spinel Dy2MgS4 by PBEsol (remark: 4f levels left out) → calculated minimum direct band gap 1.64 eV
Ca4MgO5 [R-3m, no. 166], spin-paired calculation by r²SCAN+U → calculated minimum direct band gap 4.82 eV
CsPbBi [Cmc21], no spin by r²SCAN → calculated minimum direct band gap 0.46 eV
BiFNiO2 [Imma, no. 74] by HSE06 → calculated minimum direct band gap 2.87 eV